DFT results

| formula | space group | theory | hyperbolic window width [eV] | average imaginary part of the interband relative permittivity (800–2500 nm) |
|---|---|---|---|---|
| Y3GaN2 | P63/mmc | r2SCAN | 0.60 | 13 |
| MoW2V | Immm | r2SCAN | 0.00 | 35 |
| MnTaS4 | C2/m | r2SCAN+rVV10 | 0.27 | 8.4 |
| IrRhZrY | P4mm | r2SCAN | 0.00 | 28 |
| TaBe | Cmcm | r2SCAN | 0.00 | 32 |
| Zn6PdRh5 | Cmmm | r2SCAN | 0.00 | 17 |
| In2Nb4Ta5 | C2/m | r2SCAN | 0.00 | 50 |
| InAgSr2 | P2_1/m | r2SCAN | 0.00 | 32 |